Simulation summary

the reaction COH* → OH* + C* on Al/Cu-terminated θ-CuAl2(101) / optB88-vdW//rev-vdW-DF2 (remark: not checked against measurements; the surface itself rearranges) / ΔE of reaction with adsorbates at infinite separation -1.57 eV
CH3OH* → CH3O* + H* on Rh(111) precovered with 3.0 PF3/nm², 1.01 nm² cell / RPBE//rev-vdW-DF2 (remark: not checked against measurements) / ΔE of reaction with adsorbates at infinite separation 0.11 eV
the reaction Al(Cp)* → Al* + (Cp)* on Al/Cu-terminated η2-CuAl(001) (axes b < c < a) / rev-vdW-DF2 (remark: this method puts whole depositions too far uphill) / ΔE of reaction with adsorbates at infinite separation -0.49 eV
a-Al2O3 with F at an areal density of 7.2 × 10¹⁴ cm⁻², etch step *AlF + *O + HF(g) + HF(g) → *AlF-F + *O-H + HF(g) (HF splitting its H-F bond over AlF and O, with a second HF as the proton's relay), at a site with one Al that starts bonded to F at 1.78, O at 1.80, O at 1.88, O at 1.88 and O at 1.88 Å, 1.11 nm² cell / rev-vdW-DF2//r2SCAN+rVV10 (remark: not checked against measurements; one patch of a glass that a learned potential made; one site of one small amorphous model; other bonds change too; the surface is metastable, as it has a lower form) / reaction energy from separated reactants to separated products at the most favorable site found -1.35 eV